DFT results

- amorphous InGaZnO4 generated with a cooling rate of 3 K/ps, Zn atom (neighbours O at 1.94, 1.99 and 2.01 Å; H at 1.69 Å; nearest metal Zn at 2.88 Å; 1.69 Å from the defect) at interstitial H (charge -1; as H on metal; nearest metals Zn at 1.7 Å, Zn at 1.9 Å, In at 2.2 Å, Ga at 2.7 Å and Ga at 3.1 Å): LAK ΔSCF on r2SCAN geometries (remark: not checked against measurements; a learned potential made the glass; usually not the lowest form at this charge; includes a lasting rearrangement of the glass; without the cell's charged background, about 0.2 eV higher per unit of positive charge) Zn 2p core-level shift (CLS) from the mean Zn binding energy in the pristine film 0.12 eV
- a-SiO2 (4.1 OH/nm²), O atom (in CO2; bonded to C, and to Si of the surface; accepting an H bond from O) of reacted CO2 (inserted into a surface Si-O bond), areal coverage of 0.69 per square nanometer: HSE06 ΔSCF on r2SCAN+rVV10 geometries (remark: not checked against measurements; one small patch, and a learned potential made the glass; the surface is metastable, as it has a lower form; other products may be lower) O 1s core-level shift (CLS) from the line of O bound to C in gas-phase CO2 -1.87 eV